First-principles data

At the r2SCAN level, a random alloy of La3Ir0.125Ta0.875O7 (space group Cmcm) (remark: The cell didn't keep the structure that is given, since the atoms of one kind of site moved 0.14 Å together, so its values are those of a distorted form) shows a ⟨Ir–O⟩ bond length of 1.98 Å and a ⟨Ta–O⟩ bond length of 2.00 Å.